Calculations on an adlayer of atomic C on Al-terminated D023-ZrAl3(110) (1.47 nm² cell) with rev-vdW-DF2 (remark: not checked against measurements; the surface itself rearranges; at best metastable in rev-vdW-DF2) yield a mean formation energy per adsorbate (10.2 per nm², against CH4(g) and H2(g)) of 1.79 eV.
With RPBE ΔSCF on r2SCAN+rVV10 geometries, we obtain for a Cl atom (bonded to Mo, and to Pt of the surface; Cl-Mo 2.73 Å, Cl-surface Pt 2.34 Å) of intact adsorbed MoO2Cl2 on bare Pt(111) (coverage 0.94 per nm²) (remark: not checked against measurements; partly dissociated, with a bond stretched by over 18%) a core-level Cl 2p3/2 binding-energy shift (relative to Cl bonded to Mo in gaseous MoO2Cl2, after adding the adsorbate-free surface's work function) of -3.37 eV.
Calculations on gaseous Fe(dmbd)(CO)3 (name: tricarbonyl(2,3-dimethylbutadiene)iron) with ωB97M-V//ωB97X-D3(BJ) (remark: not checked against measurements; the double hybrid and the other functionals disagree) yield a vertical ionization energy of 7.78 eV, an adiabatic ionization energy of 7.06 eV, an adiabatic electron affinity (the anion is rearranged) of 0.49 eV and an anion vertical detachment energy (the anion is rearranged) of 2.26 eV.
With r²SCAN, we obtain for an In atom (bonded to 6 O at 2.05 to 2.37 Å) in amorphous In-Ga-Zn oxide (In:Ga:Zn = 2:3:1) (defect-free, quenched sample 6) (remark: such values missed their lab check, which had only other elements; a learned potential made the glass) a quadrupole coupling C_Q of ¹¹⁵In of -296 MHz and a field-gradient asymmetry η of 0.71.
Calculations on gaseous W(NH2) (name: amidotungsten) with binary-encounter-Bethe (BEB) theory on G0W0 levels//ωB97X-D3(BJ) (remark: not checked against measurements; a ground state's spin is unsure) yield a peak total electron-impact ionization cross section of 10.7 Å² and an electron energy at the peak of the ionization cross section of 56 eV.
Calculations on the reaction Ge-S + H2S → Ge-SH + H-S of one molecule with one Ge-S bond in amorphous phase of GeS2 (one bond selected for low ETS, r = 2.15 Å, CN(attacked Ge) = 3 S, CN(leaving S) = 2 Ge, θ(Ge–S–Ge) = 105°) with transition-state theory on r2SCAN+rVV10 (remark: not checked against measurements; a learned potential made the glass; the attacked bond doesn't fully break; no tunnelling or back reaction) yield a log10 of the prefactor in s⁻¹ (including the zero-point term, 900 °C) of 13.3.
With r2SCAN with HSE06 band edges, we obtain for Ti on In's site in InAl3As4 (P-43m) (an ordered alloy) (remark: this method missed its lab check on levels) a zero phonon line (electron capture at charge +1) of 1.23 eV, a relaxation energy (electron capture at charge +1) of 0.14 eV, a mean phonon energy (electron capture at charge +1) of 36 meV, a lower bound on the Huang Rhys factor (electron capture at charge +1) of 3.8, a classical barrier to nonradiative capture (electron capture at charge +1) of 2.18 eV and an emission width at 300 K (electron capture at charge +1) of 0.21 eV.
Calculations on an I atom (bonded to Si) of intact adsorbed SiI4 on clean NiSi(010) (Pnma setting, b the shortest axis) (coverage = 0.89/nm2) with r2SCAN on r2SCAN+rVV10 geometries (remark: the thin slab distorts; the surface is metastable, as it has a lower form; partly dissociated, with a bond stretched by over 18%; at best metastable, as a reacted form is lower) yield a Bader charge of I (ground state) of -0.45 e.
With r2SCAN+rVV10//rev-vdW-DF2, we obtain for CH3CNC(CH2)CH2 adsorbed on Al/Cu-terminated θ-CuAl2(101) (remark: the same calculation in rev-vdW-DF2 missed its lab check) a formation energy (against CH4(g), NH3(g) and H2(g)) of 5.80 eV.
With ωB97M-V/SMD//B3LYP-D4 with no outer waters, we obtain for the aqueous conversion of [Bi(SO4)(OH)(H2O)5] (distorted pentagonal bipyramidal, singlet, ligand bound by 1 sulfuryl O) to [Bi(SO4)(OH)(H2O)4] (pentagonal bipyramidal, singlet, ligand bound by 2 sulfuryl O) (balanced by liquid water; ligand, in any protonation state: sulfate) (remark: not checked against measurements) a standard Gibbs energy change at 25 °C of -10.0 kJ/mol.
Calculations on the gas-phase dissociative ionization e⁻ + TeCl(OtBu) → TeCl⁺ + OtBu + 2 e⁻ with ωB97M-V//ωB97X-D3(BJ) (remark: not checked against measurements) yield a thermochemical threshold energy at 0 K of 11.15 eV.
With r2SCAN on HSE06 geometries, we obtain for the F_O–F_O complex in HfO2 (Pca2_1, #29) (charge state -1, total spin 1/2, O sites with CN = 3 (avg. O–Hf 2.10 Å) and CN = 4 (avg. 2.18 Å), point group ≈ C1) (remark: this charge is never the stable one; the electron may be partly the host's own) a net spin on all the F atoms of 0.02 electrons, a net spin on all the Hf atoms of 0.69 electrons and a net spin on all the O atoms of 0.29 electrons.
Calculations on the loss of one H atom from adsorbed Ir(CH2CHCH2)3 to the Ir(111) surface, leaving Ir(CH2CHCH2)2(CH2CCH2)* and H*, at an oxygen precoverage of 7.4 atoms per nm² (1.61 nm² of surface per periodic cell) with RPBE//rev-vdW-DF2 (remark: the barrier may be far too high, as the path may not begin at the reactant's lowest pose; it binds differently on the clean surface) yield an energy of the transition state less that on the clean surface, both relative to the gas of 0.72 eV.
With HSE06, we obtain for Ru on Al's site in wurtzite AlN (P63mc) (charge +2, spin 1/2, about Cs symmetry, nucleus: Al with 4 N at 1.85 to 2.01 Å, 3.03 Å from the atom with the most spin) (remark: the isotropic part lacks core polarization) an isotropic ²⁷Al hyperfine coupling a of 18.0 MHz and an axial ²⁷Al hyperfine coupling b (A∥ = a + 2b) of 3.19 MHz.
With RPBE on r2SCAN+rVV10 geometries, we obtain for the TiN/AlN/TiN stack in short circuit ((0001)-oriented wurtzite film, Ti-terminated (111) electrodes) (8 cation planes thick, rock-salt TiN strained to fit the film, abrupt single-domain model, with 1/3 N removed for each outermost cation at its top interface) (remark: not checked against measurements; sensitive to spin) a difference between the polarities in the two interfaces' mean electron barrier (polarized up minus down) of 0.17 eV.
With HISS, we obtain for a near-interface O vacancy with added NH, for a-SiO2 on a-InGaZnO4 (0.3 Å deep in a-SiO2, measured from interface 1) (remark: one site in one model; the passivant doesn't stay bonded at the defect; includes a wider rearrangement of the stack; the same calculation in HSE06 missed its lab check) a transition level above valence band of amorphous InGaZnO4 (+3/+2) of 1.59 eV and a transition level above valence band of amorphous InGaZnO4 (+2/0) of 2.24 eV.
With DD-PBE0, we obtain for interstitial oxygen in amorphous indium gallium oxide (In:Ga = 3:1) (site hosting a peroxo group at defect charge 0, one O neighboring Ga at 2.04 Å and In at 2.14 Å, its partner three In at 2.16, 2.32 and 2.40 Å, Fermi level at the bottom of the conduction band, with respect to 1/2 O2) (remark: a learned potential made the glass; not checked against measurements, and a related check on crystals missed; one site in one model; includes a lasting rearrangement of the glass) a formation energy (charge -2) of -0.69 eV.
With r²SCAN, we obtain for an In atom (with a share of the trapped electrons; neighbours O at 2.14, 2.23, 2.25 and 2.30 Å; nearest metal Ga at 2.77 Å; 2.23 Å from the defect) at an O vacancy holding one H (charge -1; as H on metal; the missing O was bonded to 3 Ga; nearest metals Ga at 1.6 Å, In at 2.2 Å, Ga at 2.3 Å, Ga at 2.9 Å and Ga at 3.4 Å) in amorphous InGaO_x (In/Ga = 1/2) (remark: such values missed their lab check, which had only other elements; a learned potential made the glass; metals trap two of the electrons, and in HSE06 such forms are almost never as stable as charge +1) a quadrupole coupling C_Q of ¹¹⁵In of -211 MHz and a field-gradient asymmetry η of 0.62.
With DD-r2SCAN, we obtain for the point defect P_S in zinc-blende ZnS (total spin moment of 0 μB in the +3 charge state and 1 μB in the +2 charge state) (remark: it has rearranged away from the named sites; one charge is never the lowest (negative U); one vibration describes it poorly; such barriers missed their lab check, and real ones can be far lower) a classical capture barrier from the configuration-coordinate curves (hole capture at charge +2) of 0.61 eV.
Calculations on Zr_Ru in a-Ru37Ta37N26 (unweighted average over sites) with r²SCAN (remark: a learned potential made the glass) yield a Bader charge of Zr of 1.48 e, a Bader volume of Zr of 12.9 Å³, a magnetic moment of Zr of 0 μB and a distance from Zr to its nearest atom of 2.42 Å.
Calculations on the C_O–K_i complex in alpha-quartz SiO2 (P3_221, #154) (charge -1, atom: K with 8 O at 2.49 to 3.01 Å and 1 Si at 3.00 Å, part of the defect) with r2SCAN ΔSCF (remark: such values missed their lab check, which had only other elements) yield a core-level K 2p binding-energy shift (relative to interstitial K at charge +1) of -1.31 eV, an initial-state part of the K 2p shift (relative to interstitial K at charge +1) of -1.45 eV and a final-state (screening) part of the K 2p shift (relative to interstitial K at charge +1) of 0.14 eV.
With r²SCAN, we obtain for single hydrogen atom at an oxygen vacancy site in amorphous In-W-Zn oxide, cation ratio In:W:Zn = 3:1:2 (at EF = E_CBM, against ½O2 and ½H2) (remark: a learned potential made the glass; not checked against measurements; single trapped electrons weren't searched, and may be lower in hybrids; at some sites another trap is over 1 eV lower) a standard deviation over sites of the formation energy (charge -1) of 0.65 eV.
Calculations on Cl diffusion in fcc Ag (bulk) with RPBE (remark: the same calculation in r2SCAN missed its lab check) yield an energy of the substitutional Cl above the most stable state of Cl there of 0.00 eV, an energy of the pair of substitutional Cl and a vacancy on Ag sites above the most stable state of Cl there of 0.26 eV and an energy of the Cl interstitial or interstitialcy above the most stable state of Cl there of 1.73 eV.
With r²SCAN, we obtain for the N_O–V_Sc complex in cubic Sc2O3 (Ia-3, #206) (charge -3, C1 symmetry, local vibrational mode: the only one found about its light atoms, mainly a stretch of Sc-N) (remark: the defect has a further local mode, which wasn't calculated; may lie within the host's longitudinal optical band) a share of the mode's kinetic energy (on the defect's N) of 0.30, a share of the mode's kinetic energy (on a nearby O, the higher in share of 2 such) of 0.07, a share of the mode's kinetic energy (on a nearby O, the lower in share of 2 such) of 0.07, a share of the mode's kinetic energy (on a Sc 2.06 Å from the defect's N) of 0.04 and an angle of the motion from a ⟨111⟩ direction (for the defect's N) of 25 degrees.